| formula | space group | case | method | remark | result |
|---|---|---|---|---|---|
| Li4ZrO3(O2) | C2/m, #12 | start: r²SCAN | G0W0 from r²SCAN | - | minimum direct G0W0 band gap (r2SCAN starting point) 6.35 eV; energy of the minimum direct gap above Eg in r²SCAN-based G₀W₀ 0.29 eV |
| P2S5 | C2, #5 | - | r²SCAN+rVV10 | - | elastic shear modulus 14 GPa; elastic modulus 33 GPa |
| Ca2Pd3Ge | R-3m, #166 | - | DFT-r2SCAN | - | mean atomic volume 18.7 Å³/atom |
| Hf2NbFe | P4/nmm | - | DFT-r2SCAN | - | calculated band-gap energy 0.00 eV |
| CrNbO5 | P21/m, #11 | - | r²SCAN+U+rVV10 | the magnetic order is undecided | magnetization M 0.14 μB per atom |
| Zn3Mo2N4 | P3m1, #156 | - | DFT-r2SCAN | - | mean atomic volume 11.3 Å³/atom |
| In4As2S3 | Cc, #9 | - | r²SCAN+rVV10 | - | calculated density 4.72 g/cm³; decomposition energy (negative if stable) 54 meV/atom; energy of cohesion 3.42 eV per atom |
| Ni3ZrO5 | Cmcm, #63 | - | r²SCAN+U | - | calculated density 6.50 g/cm³; decomposition energy (negative if stable) 75 meV/atom |